Computed values

Crystal & Symmetry & Method & Remark & Result & measured \\
\hline
BaMnO2I & Cmcm & r²SCAN & - & T$_{ord}$ (mean field) 204 K; θ$_{CW}$ -219 K & - \\
V$_{2}$NiS$_{4}$ & C2/m & r²SCAN & - & T$_{ord}$ (mean field) 512 K & - \\
AlNiLa$_{3}$S$_{7}$ & P6$_{3}$ & r²SCAN & - & T$_{ord}$ (mean field) 121 K; θ$_{CW}$ -121 K & - \\
Y3ReO7 & C2221 & r²SCAN & - & T$_{ord}$ (mean field) 134 K; θ$_{CW}$ -106 K; width of the magnon spectrum 41 meV; spin-wave velocity v$_{sw}$ (maximum) 21 km/s; minimum magnon velocity v$_{min}$ 5.8 km/s & - \\
CrCoCs$_{2}$S$_{4}$ & Fddd & r²SCAN & - & T$_{ord}$ (mean field) 960 K; θ$_{CW}$ -1060 K; width of the magnon spectrum 273 meV & - \\
PtCr$_{4}$W & F-43m & r²SCAN & The state that began with all its spins parallel has lost its moments, and lies 2.4 meV per spin above this order in r2SCAN, which is far less than parallel spins do in the model. So its spins don't follow the model, and none of these values can be relied on & T$_{ord}$ (mean field) 233 K & - \\
MnTlAs$_{3}$S$_{6}$ & P31c & r²SCAN & - & T$_{ord}$ (mean field) 186 K; θ$_{CW}$ -190 K; width of the magnon spectrum 19 meV; spin-wave velocity v$_{sw}$ (maximum) 9.6 km/s & - \\
Ga$_{2}$Co$_{3}$Ti$_{2}$ & R-3m & r²SCAN & - & T$_{ord}$ (mean field) 151 K; θ$_{CW}$ -18 K; width of the magnon spectrum 287 meV; spin-wave velocity v$_{sw}$ (maximum) 66 km/s; minimum magnon velocity v$_{min}$ 53 km/s & - \\
GaMnLa$_{3}$Se$_{7}$ & P6$_{3}$ & r²SCAN & - & T$_{ord}$ (mean field) 292 K; θ$_{CW}$ -300 K; width of the magnon spectrum 30 meV; spin-wave velocity v$_{sw}$ (maximum) 15 km/s & - \\
Os$_{2}$SrLi$_{2}$O$_{7}$ & I4/mmm & r²SCAN & - & T$_{ord}$ (mean field) 961 K; θ$_{CW}$ -834 K; width of the magnon spectrum 235 meV; spin-wave velocity v$_{sw}$ (maximum) 95 km/s & - \\
Sn$_{6}$Ti$_{5}$Sc$_{5}$ & Amm2 & r²SCAN & - & T$_{ord}$ (mean field) 277 K; θ$_{CW}$ 271 K & - \\
Mn$_{2}$Sr$_{3}$N$_{4}$ & Pnna & r²SCAN & - & T$_{ord}$ (mean field) 756 K; θ$_{CW}$ -783 K; width of the magnon spectrum 154 meV & - \\
Cs2MnSe2 & Ibam & r²SCAN & - & T$_{ord}$ (mean field) 490 K & - \\
CrRb$_{2}$H$_{5}$ & P4/mmm & r²SCAN & - & T$_{ord}$ (mean field) 185 K; θ$_{CW}$ -203 K; width of the magnon spectrum 31 meV; spin-wave velocity v$_{sw}$ (maximum) 17 km/s; minimum magnon velocity v$_{min}$ 2.1 km/s & - \\
LaNiO3 & I4/mcm & r²SCAN & - & T$_{ord}$ (mean field) 781 K; θ$_{CW}$ 775 K & LaNiO3 (perovskite, R-3c): Curie-Weiss temperature -1780 K (metallic, weakly temperature-dependent susceptibility) \\
Ba2NiFe10Sn2O22 & P-3m1 & r²SCAN & - & T$_{ord}$ (mean field) 760 K; θ$_{CW}$ -813 K & - \\
Rb4Ag3F10 & I4/mmm & r²SCAN & - & T$_{ord}$ (mean field) 76 K; θ$_{CW}$ 57 K; width of the magnon spectrum 248 meV & - \\
3R-tantalum(IV) selenide & - & r²SCAN & - & T$_{ord}$ (mean field) 331 K; θ$_{CW}$ 89 K; width of the magnon spectrum 232 meV & - \\
PdCo$_{2}$Ta$_{2}$ & P4/mbm & r²SCAN & - & T$_{ord}$ (mean field) 207 K; width of the magnon spectrum 267 meV & - \\